Calculated properties

When AlCuLu (No. 189) is calculated with r2SCAN, the unit-cell edge length a is 7.002 Å, the c-axis lattice parameter is 3.786 Å, the ρ is 8.229 g/cm3, the average nearest-neighbor distance is 2.675 Å and the shortest interatomic contact is 2.535 Å. When RhTi2C(11-20) (No. 166) (5.9 Å thick layer) is calculated with AM05, the mean density of states in a window of roughly ±0.2 eV centred on EF is 0.601 states/eV per atom. When a neutral Co-on-Ni antisite in FeCoNi4S8 (I-4m2) (28-atom cell, from the pure elements) is calculated with r²SCAN+rVV10, the E_f is -0.12 eV. We ran OFR2 on Ca2AgGaN (P21/m) and found that its mean density of states in a window of roughly ±0.2 eV centred on EF is 0.322 states/eV per atom. When the (100) surface of BaPd2SnSb (P4/nmm) (7.0 Å film) is calculated with r²SCAN+SOC, the mean density of states in a window of roughly ±0.2 eV centred on EF is 0.625 states/eV per atom. When ScZn2Ge (P4/mmm) is calculated with r2SCAN, the unit-cell edge length a is 3.943 Å and the c-axis lattice parameter is 4.201 Å. When Ta substituting for Ti in TiCoPtAl (I-4m2) (1 in 8) is calculated with PET-MAD-S 1.6 (machine-learned potential), the substitution energy is 0.95 eV. When a Na atom occupying a Mg lattice site (Na_{Mg}) (site 2 of 2) in CdMg3O4 (No. 31) (substitution level 1/12) is calculated with r²SCAN+D3(BJ), the cell spin magnetic moment is 1 μ_B and the highest spin magnetic moment among all atomic sites is 0.166 μ_B. We ran HSEsol+SOC on an As atom occupying a Ga lattice site (As_{Ga}) in MAX-phase GaV2C (substitution level 1/8) and found that its mean density of states in a window of roughly ±0.4 eV centred on EF is 0.404 states/eV per atom. When HgPbSn4Se6 (No. 12) is calculated with PBEsol, the ΔEf is -0.39 eV atom⁻¹. When a neutral missing Te atom (v_{Te}) (site 3 of 3) in MoWSeTe3 (No. 25) (24-atom host supercell) is calculated with DD-RSH-CAM, the calculated largest Eg near the Fermi energy is 0.647 eV and the calculated energy of the lowest unoccupied state relative to the highest occupied state is 0.647 eV. When the (10-10) surface of Mn3Sn (P63/mmc) (9.3 Å film) is calculated with HSE06, the mean density of states in a window of roughly ±0.2 eV centred on EF is 0.449 states/eV per atom, the spin polarisation near the Fermi level is -29.63 % and the highest spin magnetic moment among all atomic sites is 3.860 μ_B. When an In atom occupying a Hg lattice site (In_{Hg}) in HgCdTe2 (No. 152) (substitution level 1/9) is calculated with r²SCAN+D3(BJ), the substitution energy is 0.14 eV. When GaAcF6(11-20) (No. 166) (3.6 Å thick layer) is calculated with PBEsol, the calculated E_gap is 5.98 eV. We ran HSE06 on a Sb atom occupying a Bi lattice site (Sb_{Bi}) in Bi4Cu3La3 (No. 220) (substitution level 1/16) and found that its calculated largest Eg near the Fermi energy is 0.532 eV and its calculated energy of the lowest unoccupied state relative to the highest occupied state is 0.532 eV. We ran PBEsol on a P atom occupying a Se lattice site (P_{Se}) (6-fold site) in GaCsSe2 (No. 5) (substitution level 1/16) and found that its cell spin magnetic moment is 1 μ_B and its highest spin magnetic moment among all atomic sites is 0.403 μ_B.